CaGe₃S₄ (Pm), (010) plane strained biaxially by -2.4% / BEEF-vdW / elastic strain energy 5.924 meV per atom / average in-plane normal stress (+ tensile, − compressive) -1.604 GPa
AlInMgSe₄ (I4̄), +1.5% biaxial strain parallel to (110), zero out-of-plane strain / DFT-r2SCAN / elastic strain energy 3.071 meV per atom / average in-plane normal stress (+ tensile, − compressive) 1.162 GPa
Nowotny–Juza ZnLiN, under uniaxial strain of +1% in the [111] direction / PET-OMat-S+D3(BJ) (machine-learned potential) / elastic strain energy 0.522 meV per atom / tension-positive uniaxial stress 1.778 GPa
ZrS₂ (R3̄m), (0001) plane strained biaxially by +3% / r2SCAN+D3(BJ) / elastic strain energy 19.63 meV per atom / average in-plane normal stress (+ tensile, − compressive) 4.381 GPa
Ca₂SrSSe₂ (Immm), (001) plane strained biaxially by -1.2% / DFT-PBEsol / elastic strain energy 2.536 meV per atom / average in-plane normal stress (+ tensile, − compressive) -1.341 GPa
Ge₃Si₇ (R3m), (0001) plane strained biaxially by +1.5% / GFN1-xTB (tight binding) / elastic strain energy 5.123 meV per atom / average in-plane normal stress (+ tensile, − compressive) 2.353 GPa
AlSc₃Si₂ (Immm), sheared by +3.38% between the [100] and [010] axes / SevenNet-0 (machine-learned potential) / elastic strain energy 3.504 meV per atom / τ 1.791 GPa
IrAlLi₂O₄ (P2/m), (100) plane strained biaxially by +2% / DFT-r2SCAN / elastic strain energy 9.205 meV per atom / average in-plane normal stress (+ tensile, − compressive) 8.075 GPa
FrTl2NbS4 (I-42m), +1.6% uniaxial strain along [110], other dimensions held / PET-MAD-S 1.6+D3(BJ) (machine-learned potential) / elastic strain energy 0.172 meV per atom / tension-positive uniaxial stress 0.357 GPa
SnPb₂MgS₄ (P2/m), +2.4% strain along the [100] axis, no transverse cell relaxation / SCAN+rVV10 / elastic strain energy 3.608 meV per atom / tension-positive uniaxial stress 2.238 GPa
cubic BaF₂ (Fm3̄m), (110) plane strained biaxially by +1.6% / DFT-PBEsol / elastic strain energy 2.953 meV per atom / average in-plane normal stress (+ tensile, − compressive) 1.517 GPa
LiH (R3m), (0001) plane strained biaxially by -1.5% / DFT-r2SCAN / elastic strain energy 1.311 meV per atom / average in-plane normal stress (+ tensile, − compressive) -1.765 GPa
Sr₂GeO₄ (I4/mmm), (001) plane strained biaxially by +1% / DFT-r2SCAN / elastic strain energy 1.884 meV per atom / average in-plane normal stress (+ tensile, − compressive) 2.275 GPa
Y₄Te₃S₄ (C2/m), sheared by +2.4% between the [100] and [010] axes / DFT-PBEsol / elastic strain energy 1.242 meV per atom / τ 0.621 GPa
scheelite-type MoCaO₄ (I4₁/a), +3% biaxial strain parallel to (110), zero out-of-plane strain / DFT-PBEsol / elastic strain energy 11.96 meV per atom / average in-plane normal stress (+ tensile, − compressive) 4.598 GPa
wurtzite BeO (P63mc), +4.5% shear strain between [1-100] and [11-20] / DFT-PBEsol / elastic strain energy 6.761 meV per atom / τ 6.977 GPa